formula, space group, case, theory, result
orthorhombic AlZn5La2 (010) surface, #63, -, r²SCAN+rVV10, surface energy 1.33 J/m2
monoclinic In2Pd2La (102) surface, #11, -, r²SCAN, work function 3.74 eV
tetragonal Zn5Pr6, #139, -, r²SCAN, formation energy -0.29 eV/atom
SrLa2SnO6, R-3, -, HSE06, net magnetic moment 0.00 μB/atom
orthorhombic ZrBi2O5, #62, substitutional Ni on the Bi site (Ni_Bi), "r²SCAN, against HSE06's band edges", "defect's acceptor level, above the valence-band top 0.04 eV; defect's deepest level, from the nearer band edge 0.22 eV"
tetragonal MgAs2, #98, -, r²SCAN+rVV10, volume 23.9 Å³/atom
Ca4OsN4, P-1, -, r²SCAN, volume 15.2 Å³/atom
monoclinic Sc6Te3Se2, #12, -, r²SCAN, elongation of the equilibrium shape 1.01; flatness of the equilibrium shape 1.01; share of the equilibrium shape on its main form of face 65 %; mean surface energy of the equilibrium shape 0.481 J/m²; formation energy of a 5 nm particle -1.184 eV per atom; sphericity of the equilibrium shape 0.81
Na2Zn2Se3, C2/c, -, HSE06, calculated band gap 2.57 eV
monoclinic Pd7Ti3 (40-1) surface, #12, -, r²SCAN, work function 3.99 eV
trigonal In2BaGe2, #164, -, r²SCAN, shear modulus 27 GPa; Young's modulus 69 GPa
rhombohedral VMgO2, #166, -, r²SCAN+U, overpotential of oxygen evolution 1.86 V; free energy of the step from OH to O 0.05 eV; free energy of adsorbed OH -0.85 eV; distance from 1.6 eV of the free energy of the step from OH to O 1.55 eV